orthorhombic LaZn2AlSi(010) (Imm2); r2SCAN+rVV10; surface energy per unit area 1.27 J m-2
Ti2NbWC4 (I-4m2), (100) surface; r²SCAN; surface energy per unit area 1.63 J m-2
orthorhombic YPd4AgHg(010) (Cmmm); r²SCAN; surface energy per unit area 0.50 J m-2
tetragonal Li2InGaTe4(110) (I-4); r2SCAN+rVV10; surface energy per unit area 0.43 J m-2
LiHf3N4 (Pm-3m), (100) surface; r²SCAN; surface energy per unit area 1.49 J m-2
trigonal Na2Ca11Mg21Ga2O36(10-11) (P3m1); r²SCAN; surface energy per unit area 1.91 J m-2
cubic MnRuTe(111) (F-43m); r²SCAN; surface energy per unit area 1.05 J m-2
A15 V3Pt(211) (Pm-3n); r²SCAN; surface energy per unit area 2.76 J m-2